Calculated properties

When the reaction Si3H8* → SiH3SiH2SiH2* + H* on Si-terminated CoSi2(111) precovered with 0.7 iPr-dad per nm² (1.49 nm² cell, iPr-dad: 1,4-diisopropyl-1,4-diazabutadiene) is calculated with rev-vdW-DF2 (remark: this method missed its lab check on clean surfaces' barriers; the clean surface's cell may differ in width; the clean surface's value is doubtful), the ΔE_TS relative to the clean surface (gas-phase reference for both) is 0.04 eV.

We ran LAK on r2SCAN geometries on an In atom (bonded to 5 O; 2.96 Å from the defect) at interstitial H (charge +1; as a hydroxyl; nearest metals In at 2.5 Å, In at 2.6 Å, In at 2.6 Å, In at 3.0 Å and In at 3.4 Å) in a-In2O3 (remark: such values missed their lab check, which had only other elements; a learned potential made the glass) and found that its quadrupole coupling constant C_Q of ¹¹⁵In is -178 MHz.

We ran r2SCAN on an O atom (bonded to 1 Ga and 3 Zn; 2.96 Å from the defect) at an O vacancy with one H 2.1 Å away (charge -1; as H on metal; the missing O was bonded to 1 Ga and 2 Zn; the metals nearest to the vacant site are Ga at 1.4 Å, Zn at 1.7 Å, Zn at 1.7 Å, Zn at 2.9 Å and Ga at 3.2 Å) in amorphous Ga-Zn oxide (Ga:Zn = 1:5) (remark: such values missed their lab check; a learned potential made the glass; metals trap two of the electrons, and in HSE06 such forms are almost never as stable as charge +1) and found that its C_Q(¹⁷O) is 2.72 MHz and its quadrupole asymmetry parameter η is 0.51.

When the Sn–vacancy pair moving on the N sublattice in tetragonal TiTaN2 (I41/amd) (an ordered alloy) is calculated with optB86b-vdW on r2SCAN geometries (remark: not checked against measurements; activation energies built on it missed their lab check), the activation energy for migration in the [010] direction is 2.47 eV, the upper bound on the barrier to 3D long-range migration, E_m is 2.55 eV and the highest saddle-point energy for solute jumps, relative to the most stable solute–vacancy pair is 1.19 eV.

We ran dielectric-dependent r2SCAN hybrid on r2SCAN geometries on Sc on Si's site at the C core of the basal 30° Shockley partial in SiC (P63mc) (4H polytype, Burgers vector 1/3⟨1-100⟩, line along ⟨11-20⟩, glide plane (0001), core structure: glide set, with its core atoms paired along the line, one defect per 12.3 Å of line) (remark: the same calculation in r2SCAN missed its lab check in Si) and found that its dislocation binding energy of the defect with charge -1, positive if attractive is 0.98 eV.

We ran r2SCAN on a Zn atom (bonded to 4 O; 3.59 Å from the defect) at an O vacancy holding one H (charge -1; as H on metal; the missing O was bonded to 3 Ga; nearest metals Ga at 1.5 Å, Ga at 1.9 Å, Ga at 2.0 Å, Zn at 2.5 Å and Zn at 3.4 Å) in amorphous oxide of Ga and Zn in the atomic ratio 1:2 (remark: not checked against measurements; a learned potential made the glass; it may ionize in a larger cell; metals trap two of the electrons, and in HSE06 such forms are almost never as stable as charge +1; without the cell's charged background, about 0.2 eV higher per unit of positive charge; with the core hole its sign may differ) and found that its ΔE_B(Zn 1s, initial state) with respect to the pristine-film Zn average is -0.06 eV and its ΔE_B(Zn 1s, initial state) with respect to the same site in the defect-free cell is -0.38 eV.

When Bi on Si's site next to Bi on Si's site in diamond cubic Si (Fd-3m) (net spin 0 μB at charge +2 and 1 μB at charge +1) is calculated with r2SCAN (remark: one charge is never the lowest (negative U); the pair isn't bound at some charges; depends on the cell's size; such values missed their lab check), the ΔE_rel at q = +2, initial geometry q = +1 is 0.01 eV, the Huang–Rhys factor for lattice relaxation after the charge-state change +1 → +2, evaluated in charge state +2 is 0.44, the 1D effective phonon energy ħΩ, charge +2, +2/+1 CCD is 26 meV, the ΔE_rel at q = +1, initial geometry q = +2 is 0.01 eV, the Huang–Rhys factor for lattice relaxation after the charge-state change +2 → +1, evaluated in charge state +1 is 0.43 and the 1D effective phonon energy ħΩ, charge +1, +2/+1 CCD is 25 meV.

When a single chromium adatom at the B-type step edge, with its triangular microfacet, on aluminum (111) is calculated with PBEsol (remark: the same calculation in r2SCAN+rVV10 missed its lab check on barriers; the adatom is metastable, as it's lower once it enters or rearranges the surface; it may sink or react before it hops), the diffusion barrier for hops on the terrace above the step is 0.077 eV, the step-edge diffusion barrier (hopping along the step's foot) is 0.375 eV, the step-descent barrier by hopping, from the upper step edge is 0.400 eV, the step-edge (Ehrlich–Schwoebel) barrier for interlayer hopping, descent saddle minus terrace saddle is 0.378 eV and the saddle-point energy for step descent by exchange relative to the terrace-diffusion saddle point is -0.023 eV.

When the formation of [FeCl2(OH)(H2O)2]⁻ from aqueous [FeCl2(H2O)4] with release of H2O and H⁺ is calculated with PBE0-D3(BJ)/SMD//B3LYP-D4 with 12 explicit outer waters (remark: the same calculation in ωB97M-V/SMD missed its lab check; the method's mean absolute error on like measurements is 2.2 log units), the dissociation constant (pKa, 25 °C) is 8.1.

We ran r2SCAN+rVV10//rev-vdW-DF2 on the step SiH3N(CH3)2* → SiH2N(CH3)2* + H* on Cp-precovered NiSi(111) (Ni/Si termination, 1.9 Cp nm⁻²) (1.54 nm² cell) (remark: the same calculation in rev-vdW-DF2 missed its lab check on clean surfaces' barriers; the saddle has no imaginary mode on a rigid slab; any barrier to entering the layer is left out; the saddle is mainly another motion than the bond's breaking) and found that its saddle-point energy with respect to the gaseous reactant is -0.77 eV.

When gaseous GaH2(NMe3) (name: dihydrido(trimethylamine)gallium) is calculated with G0W0@ωB97X-D3(BJ)//ωB97X-D3(BJ) (remark: not checked against measurements), the binding energy of the occupied level numbered 1 from the HOMO, degenerate sets counted once is 6.4 eV, the binding energy of the occupied level numbered 2 from the HOMO, degenerate sets counted once is 9.7 eV, the binding energy of the occupied level numbered 3 from the HOMO, degenerate sets counted once is 10.2 eV, the binding energy of the occupied level numbered 4 from the HOMO, degenerate sets counted once is 10.5 eV, the binding energy of the occupied level numbered 5 from the HOMO, degenerate sets counted once is 13.3 eV and the binding energy of the occupied level numbered 6 from the HOMO, degenerate sets counted once is 13.8 eV.

We ran HSE06 on an interfacial In dangling bond backed by two P and one O, with Cl added, in Al2O3 on In-terminated InP(001) (0.3 Å into the InP from interface 2, the lower cation-terminated (001) face of InP against Al2O3) (remark: one site in one model; the passivant also bonds to other atoms) and found that its spin-only total magnetic moment of the supercell, charge state 0 is 0.00 Bohr magnetons, its minimum bond length at the Cl atom (Cl–In bond), charge state 0 is 2.514 Å and its intrinsic atomic orbital (IAO) partial charge of Cl in charge state 0 is -0.27 e.